Calculated properties

According to PBE0-D3(BJ)/SMD//B3LYP-D4 with no outer waters, the formation of [Ca(HO2)(H2O)6]⁺ from [Ca(H2O)9]²⁺ and HO2⁻ with release of 3 H2O in aqueous solution (ligand, in any protonation state: peroxide) (remark: the same calculation in ωB97M-V/SMD missed its lab check; the method's mean absolute error on like measurements is 8.8 log units) has a base-10 logarithm of the binding constant K at 25 °C of 11.2. At the r2SCAN+rVV10 level, a free-standing (100) film of 6 cation layers cut from monoclinic (P21/c) HfO2 (with 1 × (3 O replaced by 2 N) on each face per 27 Å² cell) (remark: not checked against measurements) shows an E_surf (mean of both faces, relative to the crystal and free NH3 and H2O at 0 K) of 5.27 J m-2, a relative energy (references: monoclinic P21/c bulk, free NH3 and free H2O, 0 K) of 1491.1 meV per cation, a reaction energy per 3 O replaced by 2 N in the bare film, consuming NH3 and releasing H2O (negative if favorable) of 5.208 eV, a vacuum-level difference ΔE_vac between the two sides (absolute value) of 0.11 eV and an IE shift vs. bare film (from bulk E_v, avg. of both faces) of -1.91 eV. At the PBEsol ΔSCF on r2SCAN+rVV10 geometries level, an As atom (bonded to 3 H, and to Ru of the surface) of intact adsorbed AsH3 on clean Ru(0001) (adsorbate coverage of 0.99 per nm²) (remark: its lab check passed, but had no case like this; its calibration, in a metal, may not carry over; at best metastable, as a reacted form is lower) shows a binding energy of the As 3d5/2 photoemission line (zero at the Fermi level, calibrated using one measured line) of 42.34 eV. According to r2SCAN+rVV10, the reaction O-H* + Hf(NEtMe)4 → O-Hf(NEtMe)3* + HNEtMe (Hf(NEtMe)4 = tetrakis(ethylmethylamido)hafnium) at a full inhibitor layer of bis(dimethylamino)dimethylsilane (bound by SiMe2(NMe2)2 + H* → SiC4H12N* + C2H7N; 2.1 per nm²), less one molecule per cell, on amorphous SiO2 with 4.1 OH per nm² (1.45 nm² cell) (remark: one patch of a glass that a learned potential made; the reference layer relaxed to a lower form; the slab has a lower form) has a QTAIM charge of the reacting O atom at the transition state of -1.53 e, a QTAIM charge of the reacting H atom at the transition state of 0.57 e, a QTAIM charge of the reacting Hf atom at the transition state of 2.41 e and a QTAIM charge of the reacting N atom at the transition state of -1.27 e. At the r2SCAN meta-GGA level, an O atom (bonded to 4 In at 2.16 to 2.23 Å) in low-density amorphous structure of InGaZnO4 at 5.24 grams per cubic centimetre (quenched structure 8, no defects) (remark: such values missed their lab check; a learned potential made the glass) shows a ¹⁷O C_Q of 1.78 MHz and an EFG tensor asymmetry of 0.84. According to harmonic transition-state theory on optB88-vdW//rev-vdW-DF2, the reaction Al(dmap)(CH3)2* → Al(dmap)(CH3)* + CH3* on Al-terminated θ-CuAl2(001) (dmap: 1-dimethylamino-2-propoxide) (remark: the same calculation in rev-vdW-DF2 missed its lab check on barriers) has a 200 °C forward rate constant, log10(k/s⁻¹) of 7.9, a 300 °C forward rate constant, log10(k/s⁻¹) of 8.6, a 400 °C forward rate constant, log10(k/s⁻¹) of 9.1, a log10 of the reverse reaction rate per site in s⁻¹ at unit coverages and 300 °C of 6.6 and a log10 of the reaction probability per incident gas molecule at 300 °C of 0.0. At the harmonic transition-state theory on optB88-vdW//rev-vdW-DF2 level, the reaction Pt(MeCp)(CH3)3* → Pt(cyclo[C(CH2)CHCHCHCH])(CH3)3* + H* on Si-terminated PtSi(011) (axes b < a < c) (remark: the same calculation in rev-vdW-DF2 missed its lab check on barriers) shows a 200 °C forward rate constant, log10(k/s⁻¹) of 5.2, a 300 °C forward rate constant, log10(k/s⁻¹) of 6.5, a 400 °C forward rate constant, log10(k/s⁻¹) of 7.5 and a log10 of the reaction probability per incident gas molecule at 300 °C of -2.4. At the HSE06 hybrid DFT level, B on Si's site next to interstitial H in beta-Si3N4 [P63/m] (in its lowest form at each charge) (remark: not checked against measurements) shows a lowest eigenvalue of the elastic dipole tensor in charge state 0 (positive for lattice expansion) of -10.6 eV, an intermediate eigenvalue of the elastic dipole tensor in charge state 0 (positive for lattice expansion) of -3.4 eV and an elastic dipole tensor, max. principal value (q = 0, > 0 for expansion) of 5.9 eV. At the r2SCAN+rVV10 level, manganese cluster (n = 4) on a bare AlN(10-10) substrate (lowest-energy 3D or upright configuration) shows a shortest Mn-Mn internuclear distance in the cluster of 2.55 Å, a d_min to surface N of 1.96 Å, a cluster net charge from Bader analysis of 0.57 e, a m_s of the cluster (Hirshfeld, net) of 8.0 μ_B and a cluster–support adhesion energy, E_adh (gas-phase cluster fixed in the adsorbed geometry as reference, positive for binding) of 5.51 eV. At the harmonic transition-state theory on optB88-vdW//rev-vdW-DF2 level, the decomposition of surface-bound SiH2Cl2 to surface-bound SiH2Cl and chlorine adatom on Mo(110) (remark: the same calculation in rev-vdW-DF2 missed its lab check on barriers; it probably has a faster way to split) shows a 200 °C forward rate constant, log10(k/s⁻¹) of 12.6, a 300 °C forward rate constant, log10(k/s⁻¹) of 12.6, a 400 °C forward rate constant, log10(k/s⁻¹) of 12.6, a log10 of the reverse reaction rate per site in s⁻¹ at unit coverages and 300 °C of 3.9 and a log10 of the reaction probability per incident gas molecule at 300 °C of 0.0. At the r2SCAN meta-GGA level, an interstitial P atom (P_i) in cubic Al3Sc [Pm-3m, #221] (minimum-energy P site, neighbors: 5 Al and 4 Sc, with Al dislodged from host lattice sites) shows a shortest phosphorus-aluminum distance of 2.24 Å, a shortest phosphorus-scandium distance of 2.87 Å and a d(P–V_Al) with the vacancy at the nearest ideal Al site of 0.93 Å. According to RPBE on r2SCAN geometries, the recoil ejection of SiCl from the surface of Cl-modified (100) Si (2×1 reconstruction, starting termination of one H per dimer atom, 5.1 Cl-for-H substitutions per nm²) (outward momentum normal to the surface imparted to the entire SiCl moiety, attached via 3 Si–Si bonds with its Si lying 1.93 Å beneath the topmost atom, 1.18 nm² simulation cell, 0 K) (remark: the same calculation in r2SCAN missed its lab check on differences between elements' cohesive energies) has a neutral SiCl removal energy at frozen geometry of 5.43 eV. According to transition-state theory on r2SCAN+rVV10, one H2O molecule in amorphous-phase Si4O5N2 (bottleneck of one cell, ring = 8 Si + 3 N + 5 O, d(bottleneck center–nearest atom) = 2.07 Å in the unperturbed host, guest–host d_min = 1.73 Å for H···O) (remark: not checked against measurements; a learned potential made the glass; may hold only below about 10^2 Pa; for the intact gas, which may also react with the glass; a lower path may be missing; uncertain by an order of magnitude or more; a real film may be far more permeable) has a cell-specific log10 permeability (mol/(m s Pa), dilute gas, T = 25 °C) of -33.3. At the transition-state theory on rev-vdW-DF2//r2SCAN+rVV10 level, the reaction MoO2Cl2 → MoO2Cl* + Cl* at a full inhibitor layer of acetic acid (bound by AcOH + OH* → C2H3O2* + H2O; 5.7 per nm²) on (0001) surface of wurtzite CoO bearing 5.7 bridging OH groups per square nanometre, representing cobalt native oxide (1.40 nm² periodic slab, gas held at 10 Pa) (remark: not checked against measurements; from a constrained structure, not a true saddle; its electronic state is in doubt; other bonds change too; the product can fall back, so it assumes a further step that takes 1 s; this method nearly closes the oxide's gap; with estimated vibrations) shows a log10(r_net / s⁻¹) per site at 250 °C, competing reactions neglected of -20.6, a log10(r_net / s⁻¹) per site at 400 °C, competing reactions neglected of -18.9 and a log10(r_net / s⁻¹) per site at 550 °C, competing reactions neglected of -17.8. According to B2GP-PLYP-D3(BJ)//ωB97X-D3(BJ), the gas-phase ion-pair formation e⁻ + Co(SiH3)(CO)4 → Co(SiH3)(CO)3⁻ + CO⁺ + e⁻ (remark: not checked against measurements; the double hybrid and the other functionals disagree; spin-contaminated) has a minimum energy thermochemically required for the reaction at 0 K of 15.46 eV. At the r2SCAN meta-GGA level, near-interface oxygen vacancy in a-Al2O3/a-In3GaZn2O8 (2.1 Å from interface 2 in a-Al2O3, coordinated by 2 Al, E_F at the a-In3GaZn2O8 VBM, chemical potential referenced to O2 molecules) (remark: one site in one model; not converged with the cell's size; a lower structure may be missing; not checked against measurements) shows an E^f (q = +2) of 1.47 eV.